DFT results

We ran HSE06 hybrid DFT on an O vacancy with added 2 H near the interface of amorphous HfO2 on amorphous Al2O3 (0.1 Å into the amorphous Al2O3 from interface 1) (remark: one site in one model; this method missed its lab check) and found that its isotropic HFCC (177Hf) of the atom with the largest spin population, charge state +1 is 108.7 MHz.